Formula & Space group & System & Theory & Work function [eV] \\
\hline
tetragonal Ti4Nb3(1 1 0) slab & I4/mmm, No. 139 & 4.6 Å thick film & HSE06 hybrid DFT & 4.4 \\